First-principles data

r²SCAN with HSE06's shift run on amorphous Ge43Sb23Te34 (remark: a learned potential made the glass) finished: refractive index at 1550 nm = 5.241
r²SCAN with HSE06's shift run on a-Si₃₈As₂₉Se₃₃ (remark: a learned potential made the glass) finished: refractive index at 1550 nm = 2.779
r²SCAN with HSE06's shift run on a-Sb₃₅Te₄₂Se₂₃ (remark: a learned potential made the glass) finished: refractive index at 1550 nm = 4.366
r²SCAN with HSE06's shift run on amorphous Ge24Se76 (remark: a learned potential made the glass) finished: refractive index at 1550 nm = 2.428
r²SCAN with HSE06's shift run on amorphous Ge18As9Te73 (remark: a learned potential made the glass) finished: refractive index at 1550 nm = 4.436
r²SCAN with HSE06's shift run on amorphous Ge13Se52Te35 (remark: a learned potential made the glass) finished: refractive index at 1550 nm = 3.249
r²SCAN with HSE06's shift run on a-Ga₃₀Sn₆Te₆₄ (remark: a learned potential made the glass) finished: refractive index at 1550 nm = 3.857
r²SCAN with HSE06's shift run on amorphous Si21Ge17Te62 (remark: a learned potential made the glass) finished: refractive index at 1550 nm = 3.737
r²SCAN with HSE06's shift run on a-Ge₃₄As₂₆Te₉Se₃₁ (remark: a learned potential made the glass) finished: refractive index at 1550 nm = 3.737
r²SCAN with HSE06's shift run on amorphous As43S57 (remark: a learned potential made the glass) finished: refractive index at 1550 nm = 2.465
r²SCAN with HSE06's shift run on amorphous As20Te60S13Se7 (remark: a learned potential made the glass) finished: refractive index at 1550 nm = 4.333
r²SCAN with HSE06's shift run on a-Ge₄₄Te₂₉Se₂₇ (remark: a learned potential made the glass) finished: refractive index at 1550 nm = 4.120